Computed values

| Crystal | System | Theory | Remark | Trap energy E_T − E_V for the 0/-1 transition, with respect to the a-Si2N2O valence band [eV] | (0/-1) charge transition level below the CBM of amorphous Si2N2O [eV] |
|---|---|---|---|---|---|
| Si dangling-bond defect of the N_2O≡Si type near the interface of Si2N2O on Si(001) | 3.5 Å into the amorphous Si2N2O from interface 1 | HSE06 | one site in one model; one charge is only metastable; this method missed its lab check | 2.98 | 2.03 |